According to r2SCAN+rVV10, B<sub>2</sub>Se<sub>4</sub>Zn (Pban, #50) has a total magnetic moment per atom of 0.00 Bohr magnetons per atom.
According to r2SCANh, Lu<sub>3</sub>NaO<sub>12</sub>Rb<sub>4</sub>Ta<sub>2</sub> (P2, #3) has a total magnetic moment per atom of 0.00 Bohr magnetons per atom.
At the DFT-r2SCAN level, CoFePt<sub>2</sub> (P4/mmm, #123) shows a total magnetic moment per atom of 1.49 Bohr magnetons per atom.
According to DFT-r2SCAN, BeH<sub>2</sub> (P-4m2, #115) has a total magnetic moment per atom of 0.00 Bohr magnetons per atom.